[RPBE] single Mg atom adsorbed on Fe(100): distance to the nearest Fe atom (at its lowest site) = 2.75 Å, height above the clean surface's outermost atom (at its lowest site) = 1.75 Å, Bader charge (at its lowest site) = 0.94 e, magnitude of its Hirshfeld spin moment (at its lowest site) = 0.14 μB